Calculated properties

Mg3ZnO4 in Pmmm, at 8 GPa; HSE06+BSE; n_BSE(589 nm) 1.889
Si₄CGe₃ in Amm2; mBEEF (remark: doubtful: it includes the strain energy of another functional's geometry); formation energy per atom 0.24 eV atom⁻¹